Computed values

single Sb atom adsorbed on Rh(110) by DFT (PBEsol) => nearest-neighbor Rh distance at the saddle point of the minimum-barrier hop 2.49 Å, height h at the TS of the most favorable hop, above the top atom of the clean surface 1.43 Å, Bader charge at the transition state of the lowest-barrier hop 0.41 e, absolute value of the Hirshfeld-projected spin moment on the adatom, easiest-hop TS 0.00 μB